- Sn2SSe3 (P3m1), Nb substituting for Sn (next to 6 Se), 1 in 8: HSE06 net spin magnetic moment per cell 1 μB, largest local spin magnetic moment μ<sub>spin</sub> 0.447 μB
- In4Ga3As7 (Cm), neutral In vacancy (site 3 of 4), 42-atom cell: PBEsol (remark: doubtful) net spin magnetic moment per cell 0.336 μB, largest local spin magnetic moment μ<sub>spin</sub> 0.022 μB
- cubic Li<sub>3</sub>NbS<sub>4</sub> (P-43m, #215), point defect As<sub>S</sub>, 1 in 16: r²SCAN net spin magnetic moment per cell 0.998 μB, largest local spin magnetic moment μ<sub>spin</sub> 0.329 μB
- cubic BaSnO<sub>3</sub> (Pm-3m, #221), point defect V<sub>Sn</sub><sup>×</sup>, 40-atom cell: PBEsol (remark: doubtful: the moment doesn't fit the electron count, so bands are partly filled on this k-mesh) net spin magnetic moment per cell 3.334 μB, largest local spin magnetic moment μ<sub>spin</sub> 0.293 μB
- monoclinic ordered Ge<sub>0.25</sub>Si<sub>0.75</sub> (C2, #5), point defect F<sub>i</sub><sup>×</sup>, 24-atom cell: MS2 (remark: doubtful) net spin magnetic moment per cell 0.000 μB, largest local spin magnetic moment μ<sub>spin</sub> 0.000 μB
- As2Se3, neutral Se-on-As antisite in a sheet, 30-atom cell: RPBE net spin magnetic moment per cell 1 μB, largest local spin magnetic moment μ<sub>spin</sub> 0.217 μB
- rhombohedral Ca<sub>2</sub>NCl (R-3m, #166), point defect Ge<sub>N</sub>, 1 in 7: r²SCAN net spin magnetic moment per cell 1 μB, largest local spin magnetic moment μ<sub>spin</sub> 0.321 μB
- orthorhombic Ta<sub>2</sub>O<sub>5</sub> (Pmmn, #59), point defect Cl<sub>O</sub> (site 3 of 3), 10% Cl: PBE (remark: doubtful: the moment doesn't fit the electron count, so bands are partly filled on this k-mesh) net spin magnetic moment per cell 0.598 μB, largest local spin magnetic moment μ<sub>spin</sub> 0.216 μB